Calculations on a gain peak (mostly the O-H stretch of OH bonded to Ru and Si) in the infrared difference spectrum (after less before, reacting groups only, field normal to the surface, 20 cm-1 line width) of the step O-H* + Ru(EtCp)(dmpd) → O-Ru(EtCp)* + Hdmpd (dmpd = 2,4-dimethylpentadienyl) on α-cristobalite SiO2(101) with 4.9 single silanols per nm² (1.6 nm² cell) with r2SCAN+rVV10 (remark: not checked against measurements; the product may have lower forms) yield an integrated absorption intensity A gained per cell, as for one IR line of equal height of 7.2 km/mol.
Calculations on a gain peak (mostly the antisymmetric stretch of H bonded to two Si) in the infrared difference spectrum (after less before, reacting groups only, field normal to the surface, 20 cm-1 line width) of the step SiH2Cl* → SiH* + HCl(g) (at two bonded surface atoms (Si-SiH2Cl and Si-H)) on otherwise H-passivated (110) surface of Si (1.3 nm² per periodic cell) with r2SCAN+rVV10 (remark: not checked against measurements; this method's intensities are noisy on Si and Ge, and weak ones by twofold or more; the product may have lower forms) yield an integrated absorption intensity A gained per cell, as for one IR line of equal height of 58 km/mol.
Calculations on a gain peak (mostly the antisymmetric N-H stretch of weakly hydrogen-bonded NH2 bonded to Si) in the infrared difference spectrum (after less before, reacting groups only, field normal to the surface, 20 cm-1 line width) of the step N-H* + SiMe3(NMe2) → N-SiMe2(NMe2)* + CH4 on NH2/NH-terminated β-Si3N4(0001) (6.0 NH2 nm⁻², 6.0 NH nm⁻²) (1.5 nm² per periodic cell) with r2SCAN+rVV10 (remark: not checked against measurements; the product may have lower forms) yield an integrated absorption intensity A gained per cell, as for one IR line of equal height of 7.7 km/mol.